* Ni3Sn-type Ti3In, uniaxial strain ∥ [1-100]: +0.5%: PBEsol electronic DOS in a window of about ±0.2 eV centered on the Fermi energy 0.992 states/eV per atom, strain-induced change in total energy 0.015 meV atom⁻¹, σ_uniaxial (tensile > 0) 0.640 GPa
* tetragonal Ta2MoPt [No. 123]: r²SCAN+SOC electronic DOS in a window of about ±0.2 eV centered on the Fermi energy 0.812 states/eV per atom, average Fermi velocity 3.898 10⁵ m/s
* Ta6FeSb2 [P-62m]: HSE06 electronic DOS in a window of about ±0.2 eV centered on the Fermi energy 0.432 states/eV per atom, polycrystalline shear modulus in the Voigt-Reuss-Hill approximation 79.07 GPa, VRH Young's modulus 209.9 GPa, elastic stiffness c11 329.7 GPa, elastic stiffness c12 162.0 GPa, elastic stiffness c13 143.4 GPa
* tetragonal TiFePt2 [No. 139]: r2SCAN electronic DOS in a window of about ±0.2 eV centered on the Fermi energy 0.509 states/eV per atom, average Fermi velocity 4.697 10⁵ m/s, spin polarisation near the Fermi level -21.05 %, polycrystalline shear modulus in the Voigt-Reuss-Hill approximation 107.7 GPa, VRH Young's modulus 277.6 GPa, elastic stiffness c11 302.7 GPa
* orthorhombic Ru4Co2PdNi [No. 38], lattice fixed to that of Fe4Co2PdNi: HSE06 electronic DOS in a window of about ±0.2 eV centered on the Fermi energy 0.603 states/eV per atom, spin polarisation near the Fermi level 18.42 %, largest on-site spin moment 2.120 μB
* Mg4CuGa [I422], at 8 GPa: PBEsol electronic DOS in a window of about ±0.2 eV centered on the Fermi energy 0.360 states/eV per atom
* tetragonal Rb2MnH4 [No. 139]: PBEsol (remark: not the ground state) electronic DOS in a window of about ±0.2 eV centered on the Fermi energy 0.466 states/eV per atom, spin polarisation near the Fermi level -44.93 %, elastic stiffness c11 34.65 GPa, elastic stiffness c12 11.47 GPa, elastic stiffness c13 8.07 GPa, elastic stiffness c33 0.72 GPa
* NbAl3 [Pmm2]: HSE06 electronic DOS in a window of about ±0.2 eV centered on the Fermi energy 0.232 states/eV per atom, average Fermi velocity 5.245 10⁵ m/s
* trigonal V2IrNi2Si4 [No. 156]: LDA electronic DOS in a window of about ±0.2 eV centered on the Fermi energy 0.624 states/eV per atom, spin polarisation near the Fermi level 22.61 %, largest on-site spin moment 0.500 μB
* rhombohedral Ti2CuAl4 [No. 166]: r2SCAN electronic DOS in a window of about ±0.2 eV centered on the Fermi energy 0.637 states/eV per atom
* AgSe [I4/m]: vdW-DF-cx electronic DOS in a window of about ±0.2 eV centered on the Fermi energy 0.342 states/eV per atom
* cubic BaSrScTiO6 [No. 216]: revTPSS electronic DOS in a window of about ±0.2 eV centered on the Fermi energy 0.595 states/eV per atom